Computed values

r²SCAN on r²SCAN+rVV10 geometries predicts that a surface Hf atom (bonded to 6 O, and to F of the adsorbate; 1.9 Å below the adsorbate-free surface's top heavy atom) beside intact adsorbed CF4 on hydroxylated m-HfO2(-111) with terminal and bridging OH coverages of 2.3 and 2.3 nm⁻² (θ = 0.76 nm⁻²) has a net Bader charge of the hafnium atom in the ground state of 2.64 e and a QTAIM charge of Hf in the presence of the core hole, including the hole's charge of 2.78 e.